Computed values

Task: estimate the DFT (r2SCAN) result for Ta5Ge3 (I4/mcm).
Answer: states at the Fermi level 0.41 per eV per atom

Task: estimate the DFT (r2SCAN) result for Sc3SiC3 (Cmcm).
Answer: shear modulus 98.4 GPa, Young's modulus 242 GPa, Poisson ratio 0.23, density 3.56 g/cm³, hydrostatic bulk modulus 149 GPa and universal anisotropy index 0.14

Task: estimate the r2SCAN+rVV10 result for ScPuBr5 (P2_1/m).
Answer: field gradient Vzz (Sc) 1.80 ×10²¹ V/m², field gradient's asymmetry (Sc) 0.87, quadrupole coupling size (Sc) 9.56 MHz and highest NQR line (Sc) 1.88 MHz

Q: What does DFT (r2SCAN) give for CuAl2S4 (Fd-3m)?
A: The interband ε2 (0.5 eV) is 22, the interband ε2 (0.75 eV) is 5.8, the interband ε2 (1 eV) is 6.3, the interband ε2 (1.25 eV) is 3.2, the interband ε2 (1.5 eV) is 1.1 and the interband ε2 (2 eV) is 0.62.

Q: What does DFT (r2SCAN) give for Ta3Nb4Au2 (C2/m)?
A: The states at the Fermi level per eV per atom of its element (Ta 5d) is 0.91, the states at the Fermi level per eV per atom of its element (Nb 4d) is 0.85 and the states at the Fermi level per eV per atom of its element (Au 5d) is 0.19.

Task: estimate the DFT (r2SCAN) result for Sc5Co2Au (I4/mcm).
Answer: colour CIELAB (L*) 80, colour CIELAB (a*) 2, colour CIELAB (b*) 2 and colour CIELAB (C*) 2

Task: estimate the DFT (r2SCAN) result for La3Pt5Si (Imma).
Answer: mean Bader charge (La) 1.60 e, mean Bader charge (Pt) -1.13 e and mean Bader charge (Si) 0.84 e

Q: What does r2SCAN+rVV10 give for Cs2YbBrCl3 (I4mm)?
A: The hole mass (in the ab plane) is 35 m_e.

Task: estimate the r2SCAN+rVV10 result for Ba6Sb2I3Cl (C2/m).
Answer: mean Bader basin volume (Ba) 31.5 Å³, mean Bader basin volume (Sb) 57.4 Å³, mean Bader basin volume (I) 53.3 Å³ and mean Bader basin volume (Cl) 35.6 Å³

Task: estimate the DFT (r2SCAN) result for NaPaNp2O8 (C2).
Answer: effective density of valence states at 300 K 3.9e+20 per cm³, distance to the next valence band of its spin 0.23 eV and distance to the valence top of the other spin 0.06 eV

Q: What does DFT (r2SCAN) give for Ti2NiGa (P4/mmm)?
A: The plasma frequency is 3.82 eV, the rms Fermi velocity is 3.94 ×10⁵ m/s, the resistivity times mean free path is 14.3 ×10⁻¹⁶ Ω m², the lowest plasma frequency is 2.63 eV, the highest plasma frequency is 4.29 eV and the resistivity times mean free path along best axis is 10.9 ×10⁻¹⁶ Ω m².

Q: What does DFT (r2SCAN) give for ZrCuSiP (P4/nmm)?
A: The quadrupole coupling size (Cu) is 7.45 MHz, the highest NQR line (Cu) is 3.72 MHz, the field gradient Vzz (Si) is -5.05 ×10²¹ V/m², the field gradient's asymmetry (Si) is 0.00, the field gradient Vzz (P) is 3.80 ×10²¹ V/m² and the field gradient's asymmetry (P) is 0.00.

Task: estimate the r2SCAN+rVV10 result for Sb3Te2Se2 (C2/m).
Answer: electrons per atom (filled shells, Sb 5s) 1.9, band centre from the Fermi level (filled shells, Sb 5s) -9.36 eV, electrons per atom (filled shells, Sb 5p) 2.7, electrons per atom (filled shells, Te 5s) 1.9, band centre from the Fermi level (filled shells, Te 5s) -11.85 eV and electrons per atom (filled shells, Te 5p) 4.2

Q: What does DFT (r2SCAN) give for NaAcTc2O8 (I-4)?
A: The electron density of states mass is 2.0 m_e, the effective density of conduction states at 300 K is 6.9e+19 per cm³, the distance to the next conduction band of its spin is 0.35 eV, the distance to the conduction bottom of the other spin is 0.07 eV, the hole mass is 13 m_e and the hole density of states mass is 12 m_e.

Q: What does r2SCAN shifted to the HSE06 gap give for Ca2N2Se (P-1)?
A: The refractive index at 589 nm (at 20° from b) is 2.57, the refractive index at 589 nm (at 16° from c) is 3.10 and the refractive index at 589 nm (at 19° from a) is 4.15.

Task: estimate the r2SCAN+rVV10 result for La2InSb (Cmcm).
Answer: electrons per atom (filled shells, La 5d) 2.0, electrons per atom (filled shells, La 4f) 0.1, band centre from the Fermi level (filled shells, La 4f) -1.33 eV, electrons per atom (filled shells, In 5s) 1.1, band centre from the Fermi level (filled shells, In 5s) -5.13 eV and electrons per atom (filled shells, In 5p) 2.3

Experiment gives HoMn2O5 (Pbam) a density of 6.69 g/cm³ (X-ray).
Q: What does r2SCAN+U give for HoMn2O5 (Pbam) (remark: 4f levels left out)?
A: The energy above hull is 0.0 meV/atom, the density is 6.80 g/cm³ and the net moment without 4f moments is 0.00 μB per formula unit.

Task: estimate the DFT (r2SCAN) result for La2IrPt3As4 (P-4m2).
Answer: resistivity times mean free path along worst axis 51.9 ×10⁻¹⁶ Ω m² and spin polarisation of current 23 %

Task: estimate the r2SCAN+rVV10 result for C7H7IO2 (P2_1).
Answer: mean electron effective mass 4.70 m_e

Q: What does DFT (r2SCAN) give for ScInGe (Cmcm)?
A: The mean interband ε2 from 800 to 2500 nm is 37.

Q: What does DFT (r2SCAN) give for Zr2Co3Ga (P6_3/mmc)?
A: The mean Bader charge (Zr) is 1.37 e, the mean Bader charge (Co) is -0.68 e and the mean Bader charge (Ga) is -0.71 e.

Q: What does r2SCAN+U give for Fe5O2F8 (P2_1)?
A: The elastic constant (C46) is -22.8 GPa.

Q: What does DFT (r2SCAN) give for CaY2Ir9 (R-3m)?
A: The absorption of a small sphere in water (400 to 700 nm) is 12 μm²/μm³ and the absorption of a small sphere in water (700 to 1350 nm) is 3.4 μm²/μm³.

Q: What does r2SCAN+rVV10 give for SrCa2Se3 (Immm)?
A: The electrons per atom (filled shells, Se 4p) is 5.4 and the band centre from the valence band top (filled shells, Se 4p) is -1.42 eV.